DFT results

Calculations on MoCr2Ge (#40) (under biaxial strain of -3% in the (010) plane) with vdW-DF2 yield a density of states within about 0.2 eV of the Fermi level of 0.682 states/eV per atom.
Calculations on YRu2Cd3 (P6/mmm) (at 5 GPa) with hybrid DFT (HSE06) yield a density of states within about 0.2 eV of the Fermi level of 0.750 states/eV per atom.
Calculations on HfFeAl5 (#123) with rSCAN (remark: doubtful: the average over energy may be far from the value at the Fermi level itself, and can even change the other way) yield a density of states within about 0.2 eV of the Fermi level of 0.365 states/eV per atom.
With DFT (PBEsol), we obtain for Fe5PtPdNi (#38) (under biaxial strain of -0.5% in the (001) plane) a density of states within about 0.2 eV of the Fermi level of 0.913 states/eV per atom, a spin polarisation near the Fermi level of -47.82 %, a largest spin moment on one atom of 2.657 μB, an energy relative to the unstrained cell of 0.429 meV/atom and a mean in-plane stress, positive in tension of -0.918 GPa.
With HSE12, we obtain for TiNi4Al5 (#123) (+2% (001) biaxial strain, out-of-plane dimension fixed) a density of states within about 0.2 eV of the Fermi level of 0.248 states/eV per atom.
With SCAN+rVV10, we obtain for HgZn4As3 (#166) (same cell size and shape as NaZn4As3) a density of states within about 0.2 eV of the Fermi level of 0.259 states/eV per atom.
Calculations on Li7Al (#2) with DFT (LDA) yield a density of states within about 0.2 eV of the Fermi level of 0.388 states/eV per atom, a shear modulus (Hill average) of 13.47 GPa, a Young's modulus (Hill average) of 34.08 GPa, a Poisson's ratio (Hill average) of 0.265, a longitudinal speed of sound in a polycrystal of 6.763 km/s and a transverse speed of sound in a polycrystal of 3.822 km/s.
Calculations on Co3Fe5 (Pmm2) with DFT (PBEsol) (remark: doubtful: it relaxed to a cell whose proportions differ from the given one's by over 8%) yield a density of states within about 0.2 eV of the Fermi level of 1.256 states/eV per atom, a spin polarisation near the Fermi level of 13.89 % and a largest spin moment on one atom of 1.309 μB.
With DFT (PBEsol), we obtain for Rh2Pd2SbAs (P4mm) (+2% uniaxial strain along [110], other dimensions held) a density of states within about 0.2 eV of the Fermi level of 0.159 states/eV per atom, an energy relative to the unstrained cell of 4.856 meV/atom and a uniaxial stress, positive in tension of 4.632 GPa.
With DFT (r2SCAN), we obtain for CoNiAl2 (#225) (same cell size and shape as NiAgAl2) a density of states within about 0.2 eV of the Fermi level of 0.259 states/eV per atom, a mean Fermi velocity of 7.967 10⁵ m/s, a spin polarisation near the Fermi level of 18.82 % and a largest spin moment on one atom of 1.366 μB.
Calculations on Y2CoNi4Sn3 (#115) with DFT (PBEsol) yield a density of states within about 0.2 eV of the Fermi level of 0.931 states/eV per atom, a spin polarisation near the Fermi level of -23.78 % and a largest spin moment on one atom of 1.613 μB.
Calculations on PtNi2Te3Se3 (#146) (same cell size and shape as PtPd2Te3Se3) with r2SCAN+rVV10 yield a density of states within about 0.2 eV of the Fermi level of 0.427 states/eV per atom.
Calculations on La2Ni3ZnSb4 (P-4m2) (+0.5% uniaxial strain along [110]) with AM05 (remark: doubtful: the average over energy may be far from the value at the Fermi level itself, and can even change the other way) yield a density of states within about 0.2 eV of the Fermi level of 0.403 states/eV per atom.
With rev-vdW-DF2+SOC, we obtain for Mn4CoPtNi4 (#83) (remark: not the ground state) a density of states within about 0.2 eV of the Fermi level of 1.036 states/eV per atom, a largest spin moment on one atom of 2.959 μB and a largest orbital moment on one atom, in size of 0.035 μB.
With BEEF-vdW, we obtain for Hf5ZrC2 (#5) (same cell size and shape as Hf5ZrO2) a density of states within about 0.2 eV of the Fermi level of 0.730 states/eV per atom.
Calculations on NbNi2Al (#123) (same cell size and shape as NbPd2Al) with AM05 yield a density of states within about 0.2 eV of the Fermi level of 0.864 states/eV per atom and a mean Fermi velocity of 3.689 10⁵ m/s.
Calculations on Fe3Co3Ni (#107) with DFT (PBEsol) yield a density of states within about 0.2 eV of the Fermi level of 0.971 states/eV per atom, a spin polarisation near the Fermi level of -44.45 %, a shear modulus (Hill average) of 78.84 GPa, a Young's modulus (Hill average) of 210.9 GPa, an elastic constant C11 of 393.5 GPa and an elastic constant C12 of 88.63 GPa.
Calculations on Ti3InO (#63) (at 6 GPa) with DFT (PBEsol) yield a density of states within about 0.2 eV of the Fermi level of 0.575 states/eV per atom.
With hybrid DFT (HSE06), we obtain for Ca2N2Br (#15) (under biaxial strain of +1% in the (010) plane) (remark: doubtful: the average over energy may be far from the value at the Fermi level itself, and can even change the other way) a density of states within about 0.2 eV of the Fermi level of 0.119 states/eV per atom.
Calculations on zinc blende CoN with DFT (LDA) yield a density of states within about 0.2 eV of the Fermi level of 0.716 states/eV per atom and a mean Fermi velocity of 5.012 10⁵ m/s.
Calculations on Cu4STe3 (P4mm) with r2SCAN+rVV10 yield a density of states within about 0.2 eV of the Fermi level of 0.556 states/eV per atom.
With MGGAC, we obtain for GdScSi (#139) (under biaxial strain of +4.5% in the (001) plane) a density of states within about 0.2 eV of the Fermi level of 0.443 states/eV per atom, a spin polarisation near the Fermi level of 76.34 % and a largest spin moment on one atom of 7.043 μB.
Calculations on Hf5Au3 (#123) with DFT (LDA) yield a density of states within about 0.2 eV of the Fermi level of 0.725 states/eV per atom.
Calculations on Pt2Li (#227) with DFT (PBEsol) yield a density of states within about 0.2 eV of the Fermi level of 0.385 states/eV per atom.